Compound; Symmetry; Case; Method; Remark; Result
polar orthorhombic HfO2; Pca21; Zr_{Hf}-Y_{Hf} associate, charge +1, spin 1, about C1 symmetry, nucleus: O with 3 Hf at 2.13 to 2.27 Å and 1 O at 2.34 Å, with the most spin; HSE06 hybrid DFT; the electron may be partly the host's own; "isotropic hyperfine interaction with the oxygen-17 nucleus -27.6 MHz; anisotropic part b of the ¹⁷O hyperfine interaction (A∥ = a_iso + 2b) -45.8 MHz; CQ(¹⁷O) -8.95 MHz; quadrupole asymmetry parameter 0.05; Voronoi atomic spin population ρ 0.586 electrons; PAW-sphere s spin population of the atom 0.011 electrons"
monoclinic ZrO2; P21/c; Ir on Zr's site, charge +1, spin 1, about C1 symmetry, nucleus: O with 1 Ir at 1.85 Å and 2 Zr at 2.18 to 2.27 Å, 1.85 Å from the atom with the most spin; r2SCAN on HSE06 geometries; "the ground state is unsure; in a test radical the isotropic part was over 25% off the all-electron value"; "isotropic hyperfine interaction with the oxygen-17 nucleus -20.0 MHz; anisotropic part b of the ¹⁷O hyperfine interaction (A∥ = a_iso + 2b) 12.4 MHz"